Formula; Symmetry; System; Theory; Remark; Valence band maximum below the vacuum level [eV]
(11-20)-oriented In2Al2NP3 surface; #156; 7.7 Å film; HSE; -; 5.8
ScSbSe2Te; #8; ultrathin sheet, 2 layers; HISS+SOC; doubtful; 4.1
imiterite (Ag2HgS2); -; (010) surface, 11.8 Å film; TASK; -; 5.4
As2S2Se; P21/c; sheet, 2 layers; DFT-LDA; -; 5.8